Relaxed structures from a DFT study of N on O's site next to N on O's site in Al2O3 (C2/m); at a 3-fold site of O

They can include metastable forms, forms that only their symmetry keeps from distorting, and reference structures, such as a clean host or a free molecule. Many lattices were held, and may come from another functional. Learned potentials proposed many of the starting structures, and made any amorphous part.

A supercell with the defect (40 Al, 2 N and 58 O atoms, charge +2), relaxed in r2SCAN:
100
Lattice="4.5511 -7.275 5.4425 -4.5511 -7.275 -5.4425 2.7066 0 -10.9108" pbc="T T T"
Al -1.162 -7.244 -14.748
O -0.757 -7.239 -13.038
Al -1.081 -8.668 -11.882
Al -1.091 -5.814 -11.888
O 0.753 -8.703 -11.256
O 0.756 -5.811 -11.258
O 0.733 -2.902 -11.256
O 0.743 -11.598 -11.125
O -1.257 -7.247 -10.532
Al 0.589 -7.254 -9.914
Al 0.569 -4.354 -9.897
Al 0.599 -10.157 -9.843
O 2.437 -13.065 -9.583
O 2.452 -10.168 -9.555
O 2.455 -7.252 -9.551
Al 3.338 -5.774 -9.566
O 2.418 -4.309 -9.608
O 2.441 -1.419 -9.595
Al 3.4 -11.623 -9.275
Al 3.406 -8.713 -9.279
Al -2.569 -7.27 -9.302
Al 3.377 -2.864 -9.283
O 0.292 -8.693 -8.77
O 0.289 -5.809 -8.769
O 0.244 -11.627 -8.71
O 0.292 -2.915 -8.748
N 4.387 -5.248 -8.041
O 3.788 -11.639 -7.571
O -2.137 -7.271 -7.605
O 3.805 -2.816 -7.576
O 3.761 -8.713 -7.547
Al 0.744 -8.689 -7.099
Al 0.714 -5.794 -7.075
Al 0.725 -2.914 -7.052
Al 0.68 -11.634 -7.016
O 1.611 -13.092 -6.752
O 1.708 -7.228 -6.812
O 1.718 -4.371 -6.825
O 1.636 -1.444 -6.777
O 1.616 -10.169 -6.739
Al -2.46 -8.704 -6.487
Al -2.413 -5.831 -6.456
Al 3.466 -10.22 -6.441
Al 3.516 -4.233 -6.393
Al 3.433 -7.438 -6.251
O -0.585 -8.675 -5.887
O 5.261 -7.245 -5.875
O -0.58 -5.817 -5.833
O -0.587 -2.938 -5.821
O -0.614 -11.63 -5.721
O 3.32 -5.83 -5.189
O 3.287 -11.643 -5.078
O -2.578 -7.283 -5.097
O 3.316 -2.879 -5.066
O 3.291 -8.785 -5.024
Al -0.726 -10.023 -4.66
Al -0.76 -7.24 -4.47
Al -0.753 -4.37 -4.465
Al 5.167 -8.756 -4.423
Al 5.145 -5.795 -4.413
O 1.091 -7.291 -4.172
O 1.096 -4.368 -4.159
O 0.988 -13.089 -4.085
O 0.999 -10.232 -4.099
O 1.071 -1.466 -4.133
Al 2.027 -5.826 -3.894
Al 1.993 -11.666 -3.836
Al 1.963 -8.77 -3.812
Al 2.016 -2.908 -3.831
O -1.054 -8.747 -3.363
O 4.83 -7.272 -3.346
O -1.081 -5.821 -3.34
O -1.087 -2.945 -3.315
O 2.462 -5.833 -2.2
O 2.418 -11.651 -2.141
O 2.415 -8.767 -2.141
O 2.428 -2.913 -2.122
Al -0.699 -8.747 -1.632
Al 5.242 -7.277 -1.637
Al -0.693 -5.837 -1.636
Al -0.683 -2.941 -1.605
O 0.252 -10.208 -1.359
O 0.255 -7.292 -1.356
O 0.288 -13.151 -1.303
Al -0.631 -11.686 -1.345
O 0.269 -4.395 -1.328
O 0.266 -1.491 -1.315
Al 2.107 -7.303 -1.068
Al 2.112 -4.39 -1.056
Al 2.118 -10.206 -0.996
O 3.941 -7.306 -0.402
O 1.964 -5.862 0.214
O 1.951 -11.649 0.347
O 1.954 -8.757 0.345
O 1.996 -2.941 0.407
Al 3.742 -5.951 0.924
Al 3.788 -8.792 0.972
O 3.452 -7.369 2.107
N 2.87 -4.937 2.573
Al 3.881 -7.322 3.815

A supercell with the defect (40 Al, 2 N and 58 O atoms, charge +2), relaxed in HSE06:
100
Lattice="4.5511 -7.275 5.4425 -4.5511 -7.275 -5.4425 2.7066 0 -10.9108" pbc="T T T"
Al -1.163 -7.243 -14.749
O -0.761 -7.237 -13.038
Al -1.08 -8.665 -11.884
Al -1.091 -5.814 -11.888
O 0.753 -8.702 -11.258
O 0.756 -5.811 -11.26
O 0.732 -2.902 -11.258
O 0.74 -11.599 -11.125
O -1.256 -7.247 -10.53
Al 0.592 -7.253 -9.915
Al 0.571 -4.353 -9.896
Al 0.601 -10.156 -9.842
O 2.438 -13.064 -9.584
O 2.453 -10.167 -9.555
O 2.459 -7.248 -9.551
Al 3.338 -5.77 -9.57
O 2.419 -4.306 -9.61
O 2.443 -1.418 -9.595
Al 3.399 -11.622 -9.273
Al 3.405 -8.712 -9.277
Al -2.571 -7.271 -9.303
Al 3.377 -2.863 -9.282
O 0.299 -8.692 -8.771
O 0.294 -5.808 -8.77
O 0.249 -11.626 -8.71
O 0.298 -2.914 -8.748
N 4.391 -5.243 -8.045
O 3.785 -11.639 -7.57
O -2.142 -7.272 -7.606
O 3.802 -2.814 -7.574
O 3.756 -8.713 -7.545
Al 0.749 -8.689 -7.1
Al 0.715 -5.794 -7.075
Al 0.727 -2.914 -7.051
Al 0.683 -11.634 -7.016
O 1.611 -13.091 -6.751
O 1.708 -7.227 -6.81
O 1.718 -4.371 -6.824
O 1.636 -1.443 -6.776
O 1.616 -10.169 -6.738
Al -2.463 -8.704 -6.488
Al -2.415 -5.832 -6.457
Al 3.467 -10.221 -6.441
Al 3.514 -4.229 -6.391
Al 3.432 -7.441 -6.244
O -0.583 -8.675 -5.892
O 5.26 -7.247 -5.876
O -0.581 -5.817 -5.835
O -0.588 -2.938 -5.823
O -0.613 -11.628 -5.724
O 3.32 -5.832 -5.187
O 3.288 -11.643 -5.075
O -2.577 -7.283 -5.095
O 3.317 -2.88 -5.063
O 3.29 -8.785 -5.018
Al -0.725 -10.019 -4.667
Al -0.76 -7.239 -4.47
Al -0.753 -4.371 -4.465
Al 5.169 -8.756 -4.422
Al 5.146 -5.795 -4.411
O 1.091 -7.291 -4.172
O 1.096 -4.369 -4.16
O 0.989 -13.089 -4.087
O 0.999 -10.233 -4.101
O 1.071 -1.467 -4.134
Al 2.024 -5.826 -3.894
Al 1.992 -11.666 -3.836
Al 1.958 -8.771 -3.811
Al 2.013 -2.909 -3.831
O -1.049 -8.747 -3.366
O 4.834 -7.271 -3.346
O -1.078 -5.821 -3.341
O -1.084 -2.948 -3.315
O 2.458 -5.834 -2.201
O 2.412 -11.652 -2.141
O 2.407 -8.768 -2.139
O 2.424 -2.913 -2.122
Al -0.698 -8.748 -1.634
Al 5.245 -7.276 -1.636
Al -0.692 -5.838 -1.638
Al -0.681 -2.942 -1.605
O 0.247 -10.212 -1.359
O 0.254 -7.293 -1.355
O 0.288 -13.154 -1.302
Al -0.631 -11.69 -1.34
O 0.269 -4.396 -1.327
O 0.264 -1.491 -1.315
Al 2.106 -7.304 -1.069
Al 2.112 -4.391 -1.058
Al 2.115 -10.207 -0.995
O 3.941 -7.305 -0.405
O 1.966 -5.861 0.214
O 1.951 -11.649 0.349
O 1.953 -8.758 0.348
O 1.998 -2.938 0.407
Al 3.744 -5.955 0.923
Al 3.787 -8.794 0.973
O 3.456 -7.371 2.106
N 2.865 -4.942 2.577
Al 3.881 -7.322 3.814

A supercell with the defect (40 Al, 2 N and 58 O atoms, charge +2), relaxed in PBEsol:
100
Lattice="4.5511 -7.275 5.4425 -4.5511 -7.275 -5.4425 2.7066 0 -10.9108" pbc="T T T"
Al -1.155 -7.242 -14.745
O -0.735 -7.24 -13.035
Al -1.08 -8.67 -11.881
Al -1.089 -5.813 -11.888
O 0.754 -8.706 -11.246
O 0.757 -5.81 -11.249
O 0.734 -2.899 -11.25
O 0.745 -11.598 -11.125
O -1.259 -7.246 -10.539
Al 0.584 -7.255 -9.913
Al 0.563 -4.352 -9.898
Al 0.597 -10.155 -9.844
O 2.435 -13.063 -9.582
O 2.448 -10.167 -9.553
Al 3.329 -5.775 -9.566
O 2.409 -4.304 -9.605
O 2.436 -1.415 -9.595
O 2.444 -7.257 -9.546
Al 3.406 -11.621 -9.273
Al 3.412 -8.712 -9.278
Al -2.565 -7.272 -9.299
Al 3.377 -2.861 -9.283
O 0.268 -8.693 -8.772
O 0.267 -5.808 -8.772
O 0.272 -2.912 -8.751
O 0.223 -11.626 -8.716
N 4.385 -5.244 -8.041
O 3.809 -11.637 -7.568
O -2.116 -7.273 -7.603
O 3.828 -2.817 -7.577
O 3.777 -8.709 -7.546
Al 0.74 -8.688 -7.101
Al 0.706 -5.791 -7.078
Al 0.721 -2.914 -7.054
Al 0.672 -11.634 -7.02
O 1.614 -13.091 -6.756
O 1.708 -7.224 -6.818
O 1.721 -4.37 -6.831
O 1.64 -1.442 -6.782
O 1.618 -10.169 -6.741
Al -2.455 -8.707 -6.484
Al -2.407 -5.833 -6.455
Al 3.467 -10.216 -6.441
Al 3.518 -4.24 -6.4
Al 3.433 -7.428 -6.258
O -0.582 -8.674 -5.878
O 5.263 -7.239 -5.868
O -0.578 -5.817 -5.823
O -0.585 -2.939 -5.814
O -0.612 -11.634 -5.711
O 3.318 -5.826 -5.199
O 3.285 -11.643 -5.087
O -2.578 -7.286 -5.103
O 3.314 -2.877 -5.076
O 3.289 -8.786 -5.032
Al -0.727 -10.032 -4.652
Al -0.76 -7.244 -4.469
Al -0.755 -4.371 -4.464
Al 5.162 -8.753 -4.426
Al 5.144 -5.795 -4.416
O 1.089 -7.291 -4.169
O 1.092 -4.368 -4.154
O 0.986 -13.09 -4.08
O 0.999 -10.236 -4.092
O 1.067 -1.468 -4.129
Al 2.034 -5.825 -3.891
Al 2.001 -11.669 -3.834
Al 1.966 -8.772 -3.81
Al 2.022 -2.909 -3.828
O -1.07 -8.751 -3.364
O 4.809 -7.27 -3.35
O -1.102 -5.822 -3.343
O -1.109 -2.944 -3.319
O 2.483 -5.834 -2.195
O 2.44 -11.652 -2.139
O 2.439 -8.767 -2.139
O 2.449 -2.915 -2.118
Al -0.705 -8.748 -1.632
Al 5.236 -7.276 -1.639
Al -0.7 -5.839 -1.638
Al -0.689 -2.943 -1.608
O 0.263 -10.204 -1.364
O 0.258 -7.293 -1.357
O 0.298 -13.156 -1.306
Al -0.622 -11.686 -1.344
O 0.271 -4.397 -1.33
O 0.27 -1.495 -1.316
Al 2.11 -7.305 -1.067
Al 2.113 -4.39 -1.053
Al 2.123 -10.206 -0.998
O 3.943 -7.308 -0.392
O 1.962 -5.862 0.214
O 1.95 -11.65 0.338
O 1.952 -8.754 0.336
O 1.994 -2.947 0.4
Al 3.739 -5.945 0.931
Al 3.787 -8.789 0.97
O 3.429 -7.368 2.109
N 2.873 -4.941 2.573
Al 3.88 -7.324 3.815

A supercell with the defect (40 Al, 2 N and 58 O atoms, charge +2), relaxed in RPBE:
100
Lattice="4.5511 -7.275 5.4425 -4.5511 -7.275 -5.4425 2.7066 0 -10.9108" pbc="T T T"
Al -1.154 -7.242 -14.745
O -0.719 -7.239 -13.039
Al -1.076 -8.669 -11.883
Al -1.085 -5.812 -11.893
O 0.76 -8.705 -11.242
O 0.763 -5.809 -11.246
O 0.738 -2.898 -11.248
O 0.75 -11.596 -11.124
O -1.264 -7.246 -10.54
Al 0.58 -7.254 -9.907
Al 0.559 -4.352 -9.892
Al 0.594 -10.154 -9.838
O 2.434 -13.064 -9.576
Al 3.329 -5.775 -9.561
O 2.407 -4.305 -9.597
O 2.434 -1.415 -9.59
O 2.447 -10.165 -9.547
O 2.444 -7.255 -9.538
Al 3.406 -11.62 -9.274
Al 3.414 -8.711 -9.279
Al -2.566 -7.272 -9.3
Al 3.378 -2.861 -9.282
O 0.252 -8.693 -8.765
O 0.251 -5.807 -8.766
O 0.21 -11.626 -8.712
O 0.257 -2.911 -8.745
N 4.385 -5.253 -8.036
O 3.824 -11.637 -7.573
O 3.795 -8.706 -7.552
O -2.101 -7.274 -7.608
O 3.843 -2.814 -7.58
Al 0.741 -8.688 -7.099
Al 0.707 -5.79 -7.077
Al 0.722 -2.913 -7.054
Al 0.671 -11.633 -7.02
O 1.617 -13.09 -6.762
O 1.712 -7.223 -6.825
O 1.723 -4.369 -6.836
O 1.643 -1.442 -6.787
O 1.621 -10.169 -6.747
Al -2.451 -8.707 -6.488
Al -2.403 -5.833 -6.461
Al 3.471 -10.215 -6.447
Al 3.521 -4.239 -6.401
Al 3.438 -7.427 -6.264
O -0.577 -8.676 -5.875
O 5.268 -7.235 -5.869
O -0.574 -5.817 -5.822
O -0.581 -2.939 -5.814
O -0.608 -11.636 -5.709
O 3.315 -5.824 -5.202
O 3.281 -11.642 -5.088
O -2.583 -7.287 -5.105
O 3.309 -2.876 -5.076
O 3.284 -8.784 -5.035
Al -0.732 -10.033 -4.647
Al -0.765 -7.245 -4.464
Al -0.759 -4.372 -4.46
Al 5.158 -8.753 -4.422
Al 5.142 -5.794 -4.412
O 1.086 -7.291 -4.164
O 0.983 -13.091 -4.075
O 0.994 -10.237 -4.086
O 1.09 -4.37 -4.149
O 1.064 -1.469 -4.123
Al 2.035 -5.826 -3.891
Al 1.999 -11.67 -3.835
Al 1.965 -8.773 -3.812
Al 2.022 -2.91 -3.827
O -1.088 -8.754 -3.358
O 4.795 -7.269 -3.346
O -1.118 -5.823 -3.338
O -1.125 -2.945 -3.314
O 2.497 -5.834 -2.199
O 2.455 -11.653 -2.145
O 2.454 -8.767 -2.146
O 2.464 -2.916 -2.121
Al -0.707 -8.748 -1.631
Al 5.236 -7.275 -1.64
Al -0.7 -5.839 -1.637
Al -0.69 -2.943 -1.608
O 0.263 -10.204 -1.372
O 0.26 -7.294 -1.363
O 0.299 -13.155 -1.314
Al -0.622 -11.685 -1.349
O 0.273 -4.396 -1.335
O 0.273 -1.495 -1.32
Al 2.113 -7.306 -1.072
Al 2.116 -4.391 -1.056
Al 2.127 -10.206 -1.004
O 3.948 -7.309 -0.392
O 1.956 -5.864 0.213
O 1.944 -11.651 0.336
O 1.947 -8.755 0.332
O 1.99 -2.95 0.401
Al 3.736 -5.946 0.933
Al 3.782 -8.791 0.973
O 3.415 -7.37 2.112
N 2.873 -4.932 2.568
Al 3.88 -7.324 3.813
